DFT results

Compound & Space group & Functional & Remark & Heat of formation [eV/atom] \\
\hline
Hf$_2$Ag & I4/mmm & GGA-PBE & doubtful: it includes the strain energy of another functional's geometry & -0.11 \\
MnCoTe2 & P-3m1 & RPBE & - & -0.02 \\